Simulation summary

At the r2SCAN level, TbCe3Na4S8 (R-3m, #166) shows a total magnetization excluding the 4f moments of terbium of 3 μB per formula unit and a magnetisation without the terbium 4f contribution of 0.090 T. According to r2SCAN+rVV10, Ag2TbGdTe4 (Cmm2, #35) has a total magnetization excluding the 4f moments of terbium of 0.00 μB per formula unit. According to r2SCAN+rVV10, K4CeTb3S8 (R-3m) has a total magnetization excluding the 4f moments of terbium of 1 μB per formula unit and a magnetisation without the terbium 4f contribution of 0.028 T. At the r2SCAN+rVV10 level, TbCeSe2S (Cmcm, #63) shows a total magnetization excluding the 4f moments of terbium of 1 μB per formula unit and a magnetisation without the terbium 4f contribution of 0.090 T.